Computed values

monoclinic ScInO3 [#12], (100) surface, thickness t = 5.8 Å
functional: CHGNet 0.3.0+D3(BJ) (machine-learned potential)
surface formation energy: 0.95 J m⁻²